Calculated properties

## hexagonal Cr₂AlC(101̄0)/cubic GeTe(100) interface
r2SCAN+rVV10 results
minimum atom–atom distance between film and substrate: 2.36 angstrom
interface dipole potential: 0.30 eV

## Immm Nb3B4(001) on Pm-3m CsBr(110)
r2SCAN+rVV10 results
minimum atom–atom distance between film and substrate: 2.91 angstrom
interface dipole potential: 2.83 eV